DFT results

According to HISS, a-In-Sn-Zn-O (In:Sn:Zn = 1:1:1) containing an H_i defect (Fermi level at the conduction band minimum, against ½H2) (remark: a learned potential made the glass; not checked against measurements) has a sample-to-sample standard deviation of the lowest-energy-site formation energy, charge state +1 of 0.20 eV and a standard deviation among samples of the energy of formation at the energetically most favourable site for charge -1, considering only hydridic H at charge -1 of 0.26 eV.